Simulation summary

[r²SCAN+rVV10] orthorhombic (Pca2_1) Hf0.5Zr0.5O2(001) ferroelectric capacitor with W(110) electrodes at zero bias, 8 cation planes thick, ordered alloy, bcc W strained to fit the film, abrupt single-domain model, polarization counted from cubic fluorite, with V in place of all the outermost cations and 1/2 O added for each outermost cation at its top interface (remark: not checked against measurements; an energy is sensitive to spin): E_up − E_down per unit area = -0.78 J/m²
[r²SCAN + T-matrix and Boltzmann transport] zinc-blende GeSi, Ag-on-Ge substitution, modeled as ordered, q = -1 defects at 1E20/cm³, no phonon scattering by electrons or holes (remark: this method missed its lab check on dopants that give free carriers; rough, as its electronic state depends on the k-points; the real, disordered material conducts heat much less well; sensitive to a small gap between the defect's levels): κ_L at 200 K = 40.6 W/(m·K), κ_L at 400 K = 25.7 W/(m·K), κ_L at 600 K = 20.1 W/(m·K)
[r2SCAN] amorphous multicomponent oxide with In, Ga and Zn cations in a mole ratio of 2:3:1, Ga atom (neighbours O at 1.84, 1.89 and 1.90 Å; H at 1.62 Å; nearest metal Ga at 3.01 Å; 1.62 Å from the defect) at an O vacancy holding two H (charge +2; as one H on metal and a hydroxyl; the missing O was bonded to 1 In, 2 Ga and 1 Zn; nearest metals Ga at 1.8 Å, Ga at 2.3 Å, In at 2.4 Å, Zn at 2.8 Å and Ga at 3.4 Å) (remark: not checked against measurements; a learned potential made the glass; without the cell's charged background, about 0.2 eV higher per unit of positive charge; with the core hole its sign may differ): initial-state ΔBE(Ga 1s) vs. the Ga mean in the defect-free film = 0.14 eV, initial-state contribution to the Ga 1s binding energy shift, referenced to the same atom with no defect present = 0.23 eV
[r²SCAN+rVV10] hydroxylated (-111) surface of monoclinic HfO2 with 2.3 terminal OH/nm² and 2.3 bridging OH/nm², band of the antisymmetric deformation of CH3 bonded to C (4 modes per cell) at the reacting site after the step O-H* + GaEt3 → O-GaEt2* + C2H6, lateral cell size 1.3 nm² (remark: such values missed their lab check in r2SCAN+rVV10; the product may have lower forms): lowest harmonic frequency in the band = 1466 cm⁻¹, highest harmonic normal-mode frequency within the band = 1492 cm⁻¹
[PBE0-D3(BJ)//ωB97X-D3(BJ)] reaction of Al(CH3)I2 with HI to form AlI3 and CH4 in the gas phase (remark: the same calculation in ωB97M-V missed its lab check on activation energies): enthalpic barrier at 298 K from infinitely separated reactants along the singlet reaction path = 4.3 kJ/mol
[DD-RSH-CAM] cubic Dy2O3, K interstitial (remark: a lower state may be missing; the carriers may be the host's own; the host's gap may be too wide; this method missed its lab check; 4f levels left out): (1+/0) level relative to the valence band maximum = 5.65 eV, (1+/0) level's depth below the conduction band minimum = 1.07 eV
[r²SCAN + one-dimensional multiphonon theory with HSE06 coupling] ZrSiO4 (I41/amd), F on O's site, net spin 1 μB at charge 0 and 0 μB at charge -1, in a metastable form at charge 0 (remark: one charge is never the lowest (negative U); other routes probably dominate; such values missed their lab check badly, and real capture can be far faster): σ_p(T = 300 K) for direct multiphonon capture of a hole at a defect of charge -1 = 2.2e-23 cm²
[harmonic transition-state theory on RPBE//rev-vdW-DF2] the reaction Ru(acac)2(CO)2* → Ru(acac)(CO)2* + acac* on Ru(0001) precovered with 23.9 B per nm², 1.59 nm² cell, acac: acetylacetonate (remark: the surface itself rearranges; the search may have missed a lower arrangement of the layer; only an estimate, as no saddle converged; may be too fast, as any rise to the separated fragments isn't counted): log10 of the fraction of gas-phase collisions with the surface that lead to reaction at 300 °C = -31.3
[harmonic transition-state theory on RPBE//rev-vdW-DF2] SiH3N(CH3)2* → N(CH3)2* + SiH3* step on Si-terminated C54 TiSi2(111) at an Ti pre-coverage of 17.6 nm⁻², simulation cell of 1.36 nm² in the surface plane (remark: the program warned about an electronic state; an adsorbed state may be short-lived; it may split as it lands; may be too fast, as any rise to the separated fragments isn't counted): 200 °C forward rate constant, log10(k/s⁻¹) = 11.4, 300 °C forward rate constant, log10(k/s⁻¹) = 11.7, 400 °C forward rate constant, log10(k/s⁻¹) = 11.9
[HISS] Si on Ga's site with added H near the interface of Al2SiO5 on GaN(0001), Ga-face GaN(0001)/Al2SiO5, interface no. 1, 3.5 Å on the GaN side (remark: one site in one model; the passivant doesn't stay bonded at the defect; the same calculation in HSE06 missed its lab check): +2/0 CTL relative to the GaN VBM = 2.88 eV
[TASK] interstitial O near the interface of amorphous SiO2 on amorphous InGaZnO4, 4.7 Å into the amorphous InGaZnO4 from interface 1, bonded to 1 Ga + 1 In + 1 O at charge +2, bonded to 2 Ga + 2 In at charge -2 (remark: one site in one model; one charge is only metastable; the glass itself may hold the carrier; its depth differs with its charge; the same calculation in HSE06 missed its lab check): (+2/+1) charge transition level above the a-InGaZnO4 VBM = -0.06 eV
[r²SCAN ΔSCF on r²SCAN+rVV10 geometries] Si(100)-(2×1), with one H on each dimer atom, N atom (in C9H17N2Zr; bonded to 2 C and Zr; one of 2 alike) of the adsorbed product of the step Si-H* + ZrCp(NMe2)3 → Si-Zr(C5H5)(NMe2)2* + HNMe2, coverage 0.85 per nm² (remark: not checked against measurements; the product may have lower forms): N 1s core-level shift (CLS) vs. gas-phase CpZr(NMe2)3 N bonded to 2 C and Zr, mean of 3 alike atoms = -0.05 eV, initial-state part of the N 1s shift (relative to N bonded to 2 C and Zr in gaseous ZrCp(NMe2)3, a mean over 3 such atoms) = 1.27 eV, final-state (screening) part of the N 1s shift (relative to N bonded to 2 C and Zr in gaseous ZrCp(NMe2)3, a mean over 3 such atoms) = -1.32 eV